Simulation summary

* amorphous SiO$_{2}$ with a surface OH concentration of 4.1 × 10¹⁴ cm⁻², etch step (*O)SiF3 + HF(g) + HF(g) → *OH + HF(g) + SiF4(g) (HF breaking the last Si-O back bond, with a second HF as the proton's relay; once the site has reacted with 2 HF), initial bond lengths at one Si site: Si–F 1.57, 1.57, 1.57 Å, Si–O 1.59 Å, cell area 1.45 nm²: HSE06-D3(BJ)//r²SCAN+rVV10 (remark: not checked against measurements; one patch of a glass that a learned potential made; one site of one small amorphous model; the surface is metastable, as it has a lower form) joint adsorption energy of both molecules prior to reaction, with negative values for bound states -1.28 eV, ΔE$_{rxn}$ (separated reactants → separated products) -0.02 eV, most favorable ΔE$_{r}$ among the sites examined, with reactants and products both at infinite separation -0.02 eV, energy of reaction from the isolated reactants to the adsorbed products, without desorption -0.56 eV, combined desorption energy of the two gas-phase products 0.54 eV
* β-Si3N4(0001) with 6.0 OH and 6.0 NH per nm², etch step (*N)2(*NH)SiF + HF(g) + H2O(g) → (*N)2SiF2···*NH2 + H2O(g) (HF adding across the Si-N back bond (to *NH), with H2O as the proton's relay), 1.50 nm² cell: HSE06-D3(BJ)//r²SCAN+rVV10 with a CCSD(T) cluster correction (remark: not checked against measurements; the surface is metastable, as it has a lower form) simultaneous adsorption energy of both reactant molecules (below zero when bound) -1.00 eV, ΔE (separated reactants → separated products) 0.38 eV, ΔE$_{rxn}$ from isolated reactants to adsorbed products (before desorption) -0.02 eV, desorption energy of the gas-phase product 0.40 eV
* Si(111) with a monolayer of H (one on each outermost Si atom), etch step (*Si)3Si(OH) + H2O(g) + H2O(g) → (*Si)2Si(OH)2 + *SiH + H2O(g) (H2O breaking the Si-Si back bond, with a second H2O as the proton's relay), cell area 1.15 nm²: rev-vdW-DF2//r²SCAN+rVV10 (remark: not checked against measurements) simultaneous adsorption energy of both reactant molecules (below zero when bound) -0.86 eV, ΔE (separated reactants → separated products) -0.01 eV, rxn energy (sep. reactants → sep. products, best site found) -0.10 eV, ΔE$_{rxn}$ from isolated reactants to adsorbed products (before desorption) -0.27 eV, desorption energy of the gas-phase product 0.26 eV
* Ge(110), with one H on each top Ge atom, etch step (*Ge)(*GeH)2GeH + HF(g) + NH3(g) → (*Ge)(*GeH)2GeF + H2(g) + NH3(g) (HF replacing H, with NH3 as the proton's relay), 1.36 nm² cell: HSE06-D3(BJ)//r²SCAN+rVV10 with a CCSD(T) cluster correction (remark: not checked against measurements) simultaneous adsorption energy of both reactant molecules (below zero when bound) -0.75 eV, ΔE (separated reactants → separated products) -0.25 eV, ΔE$_{rxn}$ from isolated reactants to adsorbed products (before desorption) -0.56 eV, E$_{des}$ (both gaseous products together) 0.31 eV
* H-terminated Si$_{0.5}$Ge$_{0.5}$(100)-(2×1) surface with one H per dimer atom, etch step (*Ge)2(*SiH)GeH + HF(g) + HF(g) → (*Ge)2(*SiH)GeF + HF(g) + H2(g) (HF replacing H, with a second HF as the proton's relay), 1.22 nm² supercell: ωB97M-V//r²SCAN+rVV10 (remark: not checked against measurements; one random arrangement of the alloy) joint adsorption energy of both molecules prior to reaction, with negative values for bound states -0.52 eV, ΔE$_{rxn}$ (separated reactants → separated products) -0.27 eV, energy of reaction from the isolated reactants to the adsorbed products, without desorption -0.81 eV, combined desorption energy of the two gas-phase products 0.54 eV